First-principles data

We ran DFT-PBEsol on Al substituting for Ga (5-fold site) in tetragonal Ga₆Pu (No. 125) (1 of 24 replaced) (remark: not the ground state) and found that its N(E) within ~0.4 eV of E_F is 1.171 states/eV per atom, its spin polarisation near the Fermi level is 74.32 %, its total spin magnetic moment of the cell is 21.89 μB and its maximum spin magnetic moment on a single atom is 5.015 μB.
When monoclinic Ga₂Zn₂Au₅ (No. 12) is calculated with DFT-PBEsol, the average volume per atom is 17.0 Å³/atom.
We ran SOGGA on trigonal Ga₆P₅As (No. 157) and found that its calculated direct band gap is 1.119 eV.
When a neutral Pd-on-La antisite (next to 8 Cu and 4 Pd) in orthorhombic Cu₃PdLa₂ (No. 69) (36-site supercell) is calculated with BEEF-vdW, the N(E) within ~0.4 eV of E_F is 0.611 states/eV per atom.
We ran optPBE-vdW on a neutral Si vacancy (next to 4 Ge, 1 Mo, 1 Si and 4 W) in WMoGeSi3 (P4/mmm) (48-atom cell) and found that its N(E) within ~0.4 eV of E_F is 0.273 states/eV per atom.
When a (110) film of Ru2CoCuAl4 (about 8 Å thick, with Ni for the outermost Al) is calculated with hybrid DFT (HSE06) (remark: doubtful), the work function is 4.38 eV.
When the (11-20) surface plane of trigonal BiPbCsCl₆ (No. 149) (3.7 Å thin film) is calculated with hybrid DFT (HSE06), the mean nearest-neighbour (NN) spacing is 2.678 Å, the z_max − z_min of the slab's atomic positions is 3.521 Å and the minimum interatomic distance is 2.574 Å.
We ran DFT (LDA) on a neutral As-on-In antisite (site 2 of 3) in trigonal AlIn₃N₃As (No. 156) (32-site supercell) and found that its N(E) within ~0.4 eV of E_F is 0.090 states/eV per atom.
We ran hybrid DFT (HSE06) on a neutral P monovacancy in rhombohedral ZnLaPS (No. 166) (32-site supercell) and found that its calculated maximum gap around the Fermi energy is 1.102 eV and its calculated energy gap between occupied and unoccupied states is 0.000 eV.
When the (1 0 1) surface plane of tetragonal Cr₂MoW₃ (No. 123) (5.8 Å thin film) is calculated with hybrid DFT (HSE06), the calculated band gap is 0.00 eV.
We ran vdW-DF-C09 on monoclinic W₃NbS₇Se (No. 8) (remark: doubtful: it includes the strain energy of another functional's geometry) and found that its ΔE_f is -1.09 eV/atom.
We ran BEEF-vdW on trigonal SrSiV₂O₈ (No. 147) (remark: doubtful: it includes the strain energy of another functional's geometry) and found that its ΔE_f is -2.64 eV/atom.